{"compound": "amorphous HfO2 with 6.7×10¹⁴ OH/cm²", "system": "(cyclopentadienyl)indium adsorbed on a full inhibitor layer of (dimethylamino)trimethylsilane (bound by SiMe3(NMe2) + H* → SiC3H9* + C2H7N; 2.5 per nm²), less one molecule per cell,, 1.19 nm² supercell, gas pressure 10 Pa", "method": "transition-state theory on optB88-vdW//r2SCAN+rVV10", "remark": "not checked against measurements; one patch of a glass that a learned potential made; with estimated vibrations", "log10 of the fractional coverage of physisorbed or chemisorbed intact molecules in equilibrium with the gas at 250 °C, not counting reactions": -4.6}